Simulation summary

1. MgZn4S5 (Cmc21): r2SCAN+rVV10 crystallographic density Dx 3.71 g cm⁻³, formation energy ΔEcp relative to the most competing phases 19 meV atom⁻¹, E_coh per atom 3.49 eV per atom
2. orthorhombic Nb1 Ru2 Ti1(201) (No. 65): r²SCAN specific surface energy 2.25 J m-2